Calculated properties

- W2Au (C2/m): r2SCAN-L mean density of states in a window of roughly ±0.2 eV centred on E$_{F}$ 0.702 states/eV per atom